Crystal  Space group  System  Functional  Remark  Result
amorphous oxide with a metal composition of In:Ga:Zn = 2:1:3  -  Zn atom (bonded to 4 O; 3.62 Å from the defect) at an O vacancy holding two H (charge 0; as two H on metals; the missing O was bonded to 1 In and 2 Zn; nearest metals Zn at 2.2 Å, In at 2.2 Å, Zn at 2.4 Å, In at 2.9 Å and Zn at 3.2 Å)  r2SCAN meta-GGA  such values missed their lab check; a learned potential made the glass  QCC C_Q for Zn-67 20.3 MHz; η (EFG) 0.56
rock salt GaN with Zn on 25% of the cation sites and Hf on 25% of the cation sites  -  stress-free, one quasi-random Ga24Zn12Hf12N48 cell  r2SCAN+rVV10  -  V/N<sub>cation</sub> 20.57 Å3
wurtzite ZnO  P63mc  N on O's site next to interstitial Li, charge 0, atom: Zn with 3 O at 1.94 to 2.04 Å, 1 N at 1.96 Å and 1 Li at 2.40 Å, 2.0 Å from the defect  PBEsol ΔSCF on r2SCAN geometries  such values missed their lab check, which had only other elements  E<sub>B</sub>(Zn 2p) − E<sub>B</sub>(Zn 2p, perfect crystal) -0.18 eV
sinoite (disilicon dinitride oxide)  -  nitrogen vacancy defect, charge +2, spin 1/2, about C1 symmetry, nucleus: Si with 1 O at 1.62 Å and 3 N at 1.71 to 1.75 Å, 2.91 Å from the atom with the most spin  HSE06 hybrid DFT  this charge is never the stable one; the isotropic part lacks core polarization  ²⁹Si HFC A<sub>xx</sub> (principal value of smallest magnitude) -11.5 MHz; intermediate-magnitude principal value of the ²⁹Si hyperfine tensor -11.6 MHz; ²⁹Si HF tensor principal value A<sub>ii</sub> (largest in magnitude) -15.4 MHz
gaseous In(OH)3  -  name: trihydroxoindium  ωB97M-V without VV10//ωB97X-D3(BJ)  not checked against measurements  static isotropic electronic polarizability α<sub>iso</sub> 6.93 Å3
amorphous Si<sub>3</sub>N<sub>4</sub>, surface groups: 4.3 NH<sub>2</sub>/nm² + 4.3 NH/nm²  -  reaction N-H* + Mo(NMe2)4 → N-Mo(NMe2)3* + HNMe2 (Mo(NMe2)4 = tetrakis(dimethylamido)molybdenum) at a full inhibitor layer of acetylacetone (enol) (bound by Hacac + NH2* → C5H7O2* + NH3; 3.4 per nm²), at a gas pressure of 10 Pa, in a 1.16 nm² simulation cell  transition-state theory on rev-vdW-DF2//r2SCAN+rVV10  not checked against measurements; from a constrained structure, not a true saddle; its edge-sharing tetrahedra may be unusually reactive; its electronic state is in doubt; one patch of a glass that a learned potential made; the slab has a lower form; with estimated vibrations  log10 k<sub>fwd</sub> (k<sub>fwd</sub> in s⁻¹, adsorbed reactant) at 250 °C -58.4
otherwise H-covered Si(110)  -  reaction SiH3Cl(g) → SiH3* + Cl* (dissociative adsorption) at two bonded surface atoms (bare Si and bare Si), 1.25 nm² cell  r2SCAN+rVV10  -  d(Si–Si) at the TS (bond formed) 2.98 Å; transition-state interatomic distance of the Cl–Si bond made in the reaction 2.33 Å; transition-state interatomic distance of the Si–Cl bond broken in the reaction 2.24 Å; lower bound on ν<sub>imag</sub> at the transition state 135 1/cm
amorphous silicon oxycarbide with 9% C and no H (modelled as Si42C10O64)  -  reaction Si-O + H2O → Si-OH + H-O of one molecule with one Si-O bond, at one 1.63 Å bond picked as typical, with the attacked Si bonded to 3 O and 1 C, and the leaving O to 2 Si at an angle of 139° to the bond  rev-vdW-DF2 on r2SCAN+rVV10 geometries  barely checked against measurements; the glass is a bond-switching model; other bonds change too; probably about 0.2 eV too low, to judge by coupled cluster on molecules; the highest of 3 saddles; includes the molecule's move from another atom, where it may react more easily  energy barrier relative to the most stable pre-reaction complex at the bond 1.36 eV